Computed values

[r2SCAN] γ-TeO2(001) surface in P212121, #19, O termination above Te: isotropic surface stress f (tensile positive) = 0.6 N/m
[r2SCAN] Heusler SnMnRu2(100) surface, a half layer of Ru termination above MnSn: isotropic surface stress f (tensile positive) = 0.7 N/m
[r2SCAN+rVV10] lanthanum aluminum iodide (La2Al2I) in P63/mmc, #194, (0001) face, a half layer of I termination above La: isotropic surface stress f (tensile positive) = 0.2 N/m
[r2SCAN] Ba3ZnTiWO9 in P63mc, (10-10) surface, ending in half a plane of Ba2Zn2 over O: isotropic surface stress f (tensile positive) = -0.2 N/m
[r2SCAN] Zr6RuTe2 in P-62m, (10-10) surface, ending in Zr over Te: isotropic surface stress f (tensile positive) = -0.1 N/m
[r2SCAN+rVV10] barium gallium antimonide (Ba3GaSb3) in Pnma, #62, (010) face, 2 Ba termination above 2 Sb: isotropic surface stress f (tensile positive) = 0.5 N/m
[r2SCAN] yttrium tungsten boride (YWB4) in Pbam, #55, (010) face, B termination above B and Y: isotropic surface stress f (tensile positive) = 0.0 N/m
[r2SCAN] manganese cobalt germanide (Mn3Co4Ge) in I4/mmm, #139, (114) face, Mn3Co4Ge termination above Mn3Co4Ge: isotropic surface stress f (tensile positive) = -0.7 N/m
[r2SCAN] Ti5CN4(010) surface in Immm, #71, Ti5CN4 termination above Ti5CN4: isotropic surface stress f (tensile positive) = 4.2 N/m
[r2SCAN+rVV10] wurtzite CdTe in P63mc, (11-20) surface, ending in CdTe over CdTe: isotropic surface stress f (tensile positive) = 0.3 N/m
[r2SCAN] epsilon-Bi2O3(110) surface, BiO termination above BiO and 2 O: isotropic surface stress f (tensile positive) = 0.0 N/m
[r2SCAN] ruthenium arsenide (RuAs) in Pnma, #62, (001) face, As termination above Ru: isotropic surface stress f (tensile positive) = 1.1 N/m